First-principles data

| Crystal | Space group | System | Method | Remark | Result |
|---|---|---|---|---|---|
| monoclinic Cr4BiRbO14 | P21/c | Rb(Bi), in equilibrium with the host's decomposition products | r2SCAN with HSE06 band edges | further charges may be stable | formation energy in the 0 charge state with the Fermi level at the valence band maximum 3.22 eV; formation energy in the -2 charge state with the Fermi level at the valence band maximum 5.68 eV |
| cubic Ag16Ca6N(100) slab | Im-3m | outermost layer 4 Ag, subsurface Ca2Ag4 | r2SCAN | - | electron work function 3.59 eV |
| tetragonal FeW2B2 | P4/mbm | V(B)^{×}, B-rich growth conditions | r2SCAN | - | energy of formation 1.37 eV |
| ZnPdPt2O6 | Cmmm | (021) surface, ending in 2 O over O | r2SCAN | - | Δz of surface O (positive away from the slab center) 0.05 Å |